Q: What does PBEsol ΔSCF on r2SCAN+rVV10 geometries give for a C atom (in a molecule with no bond to the surface; bonded to 3 H and C; one of 3 alike) of intact adsorbed (2,4-dimethylpentadienyl)(ethylcyclopentadienyl)ruthenium on SiO2(101) (α-cristobalite, single SiOH: 4.9 nm⁻²) (coverage 0.61 per nm²) (remark: not checked against measurements)?
A: The core-level C 1s binding-energy shift (relative to C bonded to 3 H and C in gaseous Ru(EtCp)(dmpd), 1.50 Å from its heavy neighbour) is -0.09 eV.

Task: estimate the HSE06 ΔSCF on r2SCAN+rVV10 geometries result for a C atom (in C2H6Al; bonded to 3 H and Al; one of 2 alike) of reacted AlHMe2 (inserted into a surface Si-Si bond) on H-covered Si(100)-p(2×1) with all dimers doubly occupied (one H per dimer Si) (coverage 0.85 per nm²) (remark: not checked against measurements; other products may be lower).
Answer: core-level C 1s binding-energy shift (relative to C bonded to 3 H and Al in gaseous AlHMe2) -1.65 eV

Q: What does HSE06 ΔSCF on r2SCAN geometries give for C on O's site next to N on O's site in β-Ga2O3 [C2/m] (charge +3, on the O site with 3 Ga at 1.84 to 1.94 Å, atom: C with 1 N at 1.29 Å, 1 O at 1.38 Å and 1 Ga at 2.05 Å, part of the defect) (remark: such values missed their lab check)?
A: The C 1s BE shift referenced to the C_i defect with charge +4 is -4.35 eV.

Q: What does PBEsol ΔSCF on r2SCAN+rVV10 geometries give for a C atom (bonded to 2 F and C) of intact adsorbed hexafluorobutadiene on pristine (001) facet of C54-type TiSi2 (coverage 0.64 per nm²) (remark: not checked against measurements; the thin slab distorts; the surface is metastable, as it has a lower form; at best metastable, as a reacted form is lower)?
A: The EB(C 1s) + Φ(adsorbate-free surface) − EB(C 1s, C bonded to 2 F and C in C4F6 gas) is -3.12 eV.

Task: estimate the r2SCAN ΔSCF result for a complex of substitutional boron and substitutional arsenic (B_C–As_C) in C [Fd-3m, cubic] (charge 0, atom: C with 3 C at 1.51 to 1.54 Å and 1 B at 1.55 Å, 1.5 Å from the defect) (remark: such values missed their lab check).
Answer: EB(C 1s) − EB(C 1s, perfect crystal) -1.14 eV, initial-state contribution to the C 1s core-level shift relative to the perfect crystal -1.17 eV and screening contribution to the C 1s binding-energy shift with respect to the pristine crystal 0.03 eV

Task: estimate the r2SCAN ΔSCF on r2SCAN+rVV10 geometries result for a C atom (bonded to 2 H, C and Ga; C-C 1.52 Å, C-Ga 2.10 Å; one of 2 alike) of intact adsorbed GaEt3 on bare NiAl(110) (coverage 1.08 per nm²) (remark: not checked against measurements; at best metastable, as a reacted form is lower).
Answer: core-level C 1s binding-energy shift (relative to C bonded to 2 H, C and Ga in gaseous GaEt3, after adding the adsorbate-free surface's work function) -1.37 eV, initial-state part of the C 1s shift (relative to C bonded to 2 H, C and Ga in gaseous GaEt3, after adding the adsorbate-free surface's work function) 1.20 eV and final-state (screening) part of the C 1s shift (relative to C bonded to 2 H, C and Ga in gaseous GaEt3, after adding the adsorbate-free surface's work function) -2.57 eV

Task: estimate the r2SCAN ΔSCF on r2SCAN+rVV10 geometries result for a C atom (bonded to 3 H and N; C-N 1.45 Å; one of 2 alike) of intact adsorbed Ta(NMe2)5 on (2×2) phase of fcc-site O on Ir(111) at 1/4 ML coverage (coverage 0.98 per nm²) (remark: not checked against measurements; at best metastable, as a reacted form is lower).
Answer: C 1s BE shift (adsorbate-free surface WF added, ref. C bonded to 3 H and N in PDMAT gas) -0.08 eV, initial-state part of the C 1s shift (relative to C bonded to 3 H and N in gaseous Ta(NMe2)5, after adding the adsorbate-free surface's work function) 1.58 eV and final-state (screening) part of the C 1s shift (relative to C bonded to 3 H and N in gaseous Ta(NMe2)5, after adding the adsorbate-free surface's work function) -1.66 eV

Task: estimate the r2SCAN ΔSCF on r2SCAN+rVV10 geometries result for a C atom (bonded to H, 2 C and Hf; one of 5 alike) of intact adsorbed HfCp(NMe2)3 on distorted, bare (100) slab of cubic TaN (coverage 0.65 per nm²) (remark: not checked against measurements; the thin slab distorts; the surface is metastable, as it has a lower form; the slab is probably too thin, so it may be 0.4 eV off; a bond of the surface opens; the hole is probably overscreened in this small cell; a charge-transfer final state, so the main line may lie higher).
Answer: core-level C 1s binding-energy shift (relative to C bonded to H, 2 C and Hf in gaseous HfCp(NMe2)3, after adding the adsorbate-free surface's work function) -1.39 eV and final-state (screening) part of the C 1s shift (relative to C bonded to H, 2 C and Hf in gaseous HfCp(NMe2)3, after adding the adsorbate-free surface's work function) -1.71 eV

Task: estimate the PBEsol ΔSCF on r2SCAN+rVV10 geometries result for a C atom (bonded to 3 H and Al) of intact adsorbed AlMe3 on adsorbate-free β-Si3N4(0001) (coverage 0.67 per nm²) (remark: not checked against measurements; the surface is metastable, as it has a lower form; at best metastable, as a reacted form is lower).
Answer: ΔBE(C 1s) vs. C bonded to 3 H and Al in AlMe3(g) 0.84 eV

Q: What does RPBE ΔSCF on r2SCAN+rVV10 geometries give for a C atom (in C11H22HfN3; bonded to H and 2 C, and to Al and Ru of the surface) of reacted HfCp(NMe2)3 (split into C11H22HfN3 (on Al and Ru) and H (on Ru)) on clean RuAl(110) surface (coverage 1.00 per nm²) (remark: not checked against measurements; other products may be lower)?
A: The core-level C 1s binding-energy shift (relative to C bonded to H, 2 C and Hf in gaseous HfCp(NMe2)3, after adding the adsorbate-free surface's work function) is -0.81 eV.

Q: What does PBEsol ΔSCF on r2SCAN+rVV10 geometries give for a C atom (bonded to 2 H, C and S) of intact adsorbed EtSH on hydroxylated m-ZrO2(-111) at a bridging OH coverage of 4.5 nm⁻² (coverage 0.75 per nm²) (remark: not checked against measurements; at best metastable, as a reacted form is lower)?
A: The core-level C 1s binding-energy shift (relative to C bonded to 2 H, C and S in gaseous EtSH) is -1.20 eV.

Q: What does PBEsol ΔSCF on r2SCAN+rVV10 geometries give for a C atom (bonded to 3 H and Ga; one of 3 alike) of intact adsorbed GaMe3 on amorphous InGaZnO4 with 6.9 OH per nm² (coverage 0.86 per nm²) (remark: not checked against measurements; one small patch, and a learned potential made the glass; the surface is metastable, as it has a lower form; at best metastable, as a reacted form is lower)?
A: The C 1s CLS (ref.: C bonded to 3 H and Ga in GaMe3 gas) is -1.42 eV.

Q: What does PBEsol ΔSCF on r2SCAN+rVV10 geometries give for a C atom (bonded to H, C and N; one of 2 alike) of intact adsorbed 1,3-dimethylimidazol-2-ylidene on clean TiN(100) surface (coverage 0.86 per nm²) (remark: not checked against measurements; the hole is probably overscreened in this small cell; a charge-transfer final state, so the main line may lie higher)?
A: The core-level C 1s binding-energy shift (relative to C bonded to H, C and N in gaseous IMe, after adding the adsorbate-free surface's work function) is -1.46 eV.

Q: What does r2SCAN ΔSCF on r2SCAN+rVV10 geometries give for a C atom (bonded to H and 2 C; one of 3 alike) of intact adsorbed pyridine on hydroxylated (-111) surface of monoclinic HfO2 with 2.3 terminal and 2.3 bridging OH groups per nm² (coverage 0.76 per nm²) (remark: not checked against measurements)?
A: The core-level C 1s binding-energy shift (relative to C bonded to H and 2 C in gaseous pyridine, 1.39 and 1.39 Å from its heavy neighbours) is 0.08 eV, the initial-state part of the C 1s shift (relative to C bonded to H and 2 C in gaseous pyridine, 1.39 and 1.39 Å from its heavy neighbours) is 1.16 eV and the final-state (screening) part of the C 1s shift (relative to C bonded to H and 2 C in gaseous pyridine, 1.39 and 1.39 Å from its heavy neighbours) is -1.08 eV.

Q: What does HSE06 ΔSCF on r2SCAN geometries give for C on O's site next to a vacancy of O in HfZrO4 [Pc] (polar orthorhombic phase, Hf and Zr in alternate (001) planes, charge -2, on the O site with 2 Hf at 2.13 to 2.25 Å and 2 Zr at 2.13 to 2.26 Å and the O site with 2 Hf at 2.12 to 2.24 Å and 2 Zr at 2.15 to 2.26 Å, atom: C with 2 Zr at 2.09 to 2.10 Å, 2 Hf at 2.12 to 2.19 Å and 2 O at 2.65 to 2.70 Å, part of the defect) (remark: such values missed their lab check)?
A: The ΔEB(C 1s) relative to C_O (q = -2) is 0.10 eV.

Task: estimate the PBEsol ΔSCF on r2SCAN+rVV10 geometries result for a C atom (bonded to 4 C) of intact adsorbed tBuCOOH on uncovered (110) face of molybdenum (coverage 0.89 per nm²) (remark: not checked against measurements).
Answer: core-level C 1s binding-energy shift (relative to C bonded to 4 C in gaseous tBuCOOH, after adding the adsorbate-free surface's work function) -1.17 eV

Task: estimate the r2SCAN ΔSCF on r2SCAN+rVV10 geometries result for a C atom (in CH3In; bonded to 3 H and In) of reacted InMe3 (split into CH3In (on W) and 2 × CH3 (on W)) on uncovered (110) face of tungsten (coverage 0.88 per nm²) (remark: not checked against measurements; other products may be lower; a charge-transfer final state, so the main line may lie higher).
Answer: ΔEB(C 1s) relative to gas-phase TMIn (C bound to 3 H and In), with Φ of the adsorbate-free surface added to the adsorbate's EB -0.90 eV and final-state (screening) part of the C 1s shift (relative to C bonded to 3 H and In in gaseous InMe3, after adding the adsorbate-free surface's work function) -2.05 eV

Task: estimate the HSE06 ΔSCF on r2SCAN+rVV10 geometries result for a C atom (in C2H5; bonded to 2 H and C, and to Si of the surface) of reacted ZnEt2 (split into C2H5Zn (on Ge) and C2H5 (on Si)) on hydrogen-passivated Si0.5Ge0.5(100)-2×1 surface (one H on each dimer atom) (coverage 0.82 per nm²) (remark: not checked against measurements; one random arrangement of the alloy; other products may be lower).
Answer: core-level C 1s binding-energy shift (relative to C bonded to 2 H, C and Zn in gaseous ZnEt2) -0.43 eV

Q: What does r2SCAN ΔSCF on r2SCAN+rVV10 geometries give for a C atom (bonded to 3 H and N; one of 2 alike) of intact adsorbed HNMe2 on uncovered (0001) face of ruthenium (coverage 0.99 per nm²) (remark: not checked against measurements)?
A: The core-level C 1s binding-energy shift (relative to C bonded to 3 H and N in gaseous HNMe2, after adding the adsorbate-free surface's work function) is -0.77 eV, the initial-state part of the C 1s shift (relative to C bonded to 3 H and N in gaseous HNMe2, after adding the adsorbate-free surface's work function) is 1.83 eV and the final-state (screening) part of the C 1s shift (relative to C bonded to 3 H and N in gaseous HNMe2, after adding the adsorbate-free surface's work function) is -2.60 eV.

Q: What does r2SCAN ΔSCF on r2SCAN+rVV10 geometries give for a C atom (bonded to H, O and 2 C) of intact adsorbed AlMe2(OiPr) on AlN(0001) with 75% NH2 and 25% NH3 on the top-layer Al sites (coverage 1.00 per nm²) (remark: not checked against measurements; the slab has an unscreened polarization field)?
A: The ΔBE(C 1s) vs. C bonded to H, O and 2 C in AlMe2(OiPr)(g) is -1.54 eV, the initial-state part of the C 1s shift (relative to C bonded to H, O and 2 C in gaseous AlMe2(OiPr)) is -0.60 eV and the final-state (screening) part of the C 1s shift (relative to C bonded to H, O and 2 C in gaseous AlMe2(OiPr)) is -0.94 eV.

Task: estimate the PBEsol ΔSCF on r2SCAN+rVV10 geometries result for a C atom (bonded to 3 H and N; one of 2 alike) of intact adsorbed SiMe3(NMe2) on amorphous Al2O3 with 7.2 OH groups/nm² (coverage 0.90 per nm²) (remark: not checked against measurements; one small patch, and a learned potential made the glass; the surface is metastable, as it has a lower form).
Answer: XPS chemical shift of C 1s with respect to C bonded to 3 H and one N in gaseous (dimethylamino)trimethylsilane -0.04 eV

Task: estimate the r2SCAN ΔSCF on r2SCAN+rVV10 geometries result for a C atom (in CH3S; bonded to 3 H and S) of reacted MeSH (split into CH3S (on Co) and H (on Co)) on uncovered (0001) face of cobalt (coverage 1.19 per nm²) (remark: not checked against measurements; other products may be lower).
Answer: core-level C 1s binding-energy shift (relative to C bonded to 3 H and S in gaseous MeSH, after adding the adsorbate-free surface's work function) -1.64 eV, initial-state part of the C 1s shift (relative to C bonded to 3 H and S in gaseous MeSH, after adding the adsorbate-free surface's work function) 1.35 eV and final-state (screening) part of the C 1s shift (relative to C bonded to 3 H and S in gaseous MeSH, after adding the adsorbate-free surface's work function) -2.99 eV

Task: estimate the r2SCAN ΔSCF on r2SCAN+rVV10 geometries result for a C atom (in C3H9Si; bonded to 3 H and Si; one of 3 alike) of the adsorbed product of the step SiMe3(NMe2) → SiMe3* + NMe2* on bare Al(111) (coverage 0.91 per nm²) (remark: not checked against measurements; the product may have lower forms).
Answer: shift in carbon 1s binding energy, after adding the work function of the surface without adsorbate, from that of C bonded to 3 H and one Si in N,N-dimethyltrimethylsilylamine vapour -1.73 eV, initial-state shift ΔE_init(C 1s) relative to C bonded to 3 H and Si in a free SiMe3(NMe2) molecule, corrected by adding the work function of the slab without adsorbate 0.26 eV and final-state contribution to the C 1s core-level shift relative to C bonded to 3 H and Si in gas-phase SiMe3(NMe2) (work function of the adsorbate-free surface added) -1.99 eV